Task: estimate the PET-OMAD-S (machine-learned potential) result for a neutral Si-on-P antisite in Ca2Cu4Si3P (space group P4mm) (40-atom cell, from the pure elements).
Answer: defect formation enthalpy ΔH_f 0.69 eV